Calculated properties

VMo2CrO6 [R3], neutral V vacancy, 40-atom cell / PBEsol / mean outward NN displacement Δr around the defect: 0.070 Å / largest displacement of a host atom: 0.179 Å
Cu₄Sc₃Si₄ [No. 12], neutral Si vacancy (3-fold site), 33-atom cell / r²SCAN / mean outward NN displacement Δr around the defect: 0.068 Å / largest displacement of a host atom: 0.165 Å
Zr₂ScMg₃ [No. 12], neutral Mg vacancy (next to 6 Mg, 4 Sc and 2 Zr), 36-atom cell / r²SCAN / mean outward NN displacement Δr around the defect: 0.002 Å / largest displacement of a host atom: 0.051 Å
BeTi [Pm-3m], neutral Ti-on-Be antisite, 64-atom cell / r²SCAN / mean outward NN displacement Δr around the defect: 0.078 Å / largest displacement of a host atom: 0.078 Å
CuNi₄Y₂P₃ [No. 115], neutral P vacancy (5-fold site), 40-atom cell / r²SCAN / mean outward NN displacement Δr around the defect: -0.383 Å / largest displacement of a host atom: 1.671 Å
RuGa2Al6 [P31m], neutral Al vacancy (13-fold site), 27-atom cell / r²SCAN / mean outward NN displacement Δr around the defect: -0.028 Å / largest displacement of a host atom: 0.194 Å
Mo₅W₁₁ [No. 6], neutral W vacancy (site 1 of 8), 32-atom cell / r²SCAN / mean outward NN displacement Δr around the defect: -0.024 Å / largest displacement of a host atom: 0.028 Å
MnMg₂BaSe₄ [No. 63], neutral Mg vacancy, 32-atom cell / r²SCAN / mean outward NN displacement Δr around the defect: 0.170 Å / largest displacement of a host atom: 0.461 Å
InPd₆Sb [No. 123], neutral In on the Sb site, 32-atom cell / r²SCAN / mean outward NN displacement Δr around the defect: 0.009 Å / largest displacement of a host atom: 0.044 Å
Sn₃TiS₆Se₂ [No. 156], neutral Se vacancy (site 1 of 2), 36-atom cell / r²SCAN+D3(BJ) / mean outward NN displacement Δr around the defect: -0.005 Å / largest displacement of a host atom: 0.611 Å
CuAlSeTe [I212121], neutral Cu vacancy, 32-atom cell / r²SCAN / mean outward NN displacement Δr around the defect: -0.093 Å / largest displacement of a host atom: 0.146 Å
Ge₅Si₅C₂ [No. 156], neutral Si on the C site (4-fold site), 36-atom cell / r²SCAN / mean outward NN displacement Δr around the defect: 0.262 Å / largest displacement of a host atom: 0.298 Å
Cd2Zn3S3Se2 [Imm2], neutral Cd vacancy (next to 4 S), 30-atom cell / PBEsol / mean outward NN displacement Δr around the defect: -0.108 Å / largest displacement of a host atom: 0.122 Å
Sn₅Pt₅Nb₄ [No. 82], neutral Pt vacancy (8-fold site), 28-atom cell / r²SCAN / mean outward NN displacement Δr around the defect: -0.118 Å / largest displacement of a host atom: 0.148 Å
MnTi₂Ba₃O₉ [No. 164], neutral Mn on the Ti site, 45-atom cell / r²SCAN / mean outward NN displacement Δr around the defect: -0.028 Å
Sc2InAl5N8 [Pm], neutral N vacancy (site 4 of 8), 32-atom cell / r²SCAN / mean outward NN displacement Δr around the defect: -0.012 Å / largest displacement of a host atom: 0.137 Å